Calculated properties

AgCrTe2 (R-3m), (11-20) surface, 3.9 Å film / HSE (remark: doubtful) / near-Fermi-level density of states (DOS, window half-width ≈ 0.2 eV): 0.232 states/eV per atom
HgInTeI (P3m1) / r²SCAN+D3(BJ) / atomic volume: 36.8 Å^3/atom
La<sub>3</sub>Pd<sub>2</sub>Sn<sub>4</sub> (C2/m, no. 12), Lu atom occupying a La lattice site (8-fold site), 1 in 12 / GGA-PBEsol / near-Fermi-level density of states (DOS, window half-width ≈ 0.4 eV): 0.578 states/eV per atom
MnFe<sub>3</sub>Ni (I4mm, no. 107), (1 1 0) facet, 3.9 Å film / HSE (remark: doubtful) / E<sub>vac</sub> − E<sub>F</sub>: 4.38 eV
GdAl, (110)-oriented slab, about 8 Å thick, with Mg for the outermost Al / GGA-PBEsol / E<sub>vac</sub> − E<sub>F</sub>: 3.77 eV
CaCuZnAl (R3m, no. 160), (11-20) facet, 4.2 Å film / r²SCAN+D3(BJ) / near-Fermi-level density of states (DOS, window half-width ≈ 0.2 eV): 0.656 states/eV per atom
barium tellurate (BaTeO<sub>4</sub>) (P2<sub>1</sub>/c, no. 14), (0 0 1) facet, 13.5 Å film / HSE / valence band maximum below the vacuum level: 6.36 eV
Fe2Co3 (R-3m), (0001) surface, 8.1 Å film / GGA-PBEsol / magnetic moment per atom: 2.09 μB/atom